First-principles data

| formula | symmetry | system | theory | remark | static permittivity |
|---|---|---|---|---|---|
| CsVCl$_{6}$ | F-43m | - | DFT-PBEsol | doubtful | 6.3 |
| CaSiF6 | Fm-3m | - | DFT-PBEsol | - | 4.6 |
| LaLuCu$_{2}$O$_{2}$Se$_{2}$ | P4mm | (100) in-plane biaxial strain of -1% | DFT-PBEsol | doubtful | 20.4 |
| Ba$_{3}$Zr$_{2}$PbO$_{9}$ | P-3m1 | - | DFT-r2SCAN | - | 41.4 |